We ran PBEsol on ordered Zn0.25Cd0.75Te in P-43m and found that its volume per atom is 32.2 Å3/atom.

We ran r²SCAN on ordered W0.75Mo0.25O3 in Pmm2 and found that its volume per atom is 14.0 Å3/atom.

We ran MACE-MPA-0 (machine-learned potential) on ordered In0.5Al0.5N in P3m1 and found that its volume per atom is 13.2 Å3/atom.

In experiments on unstrained CdTe (zinc blende, F-43m), the band gap is 1.47 eV (298 K). We ran LDA on CdTe in I-4m2 (on the lattice of MnTe) and found that its calculated energy gap is 0.92 eV.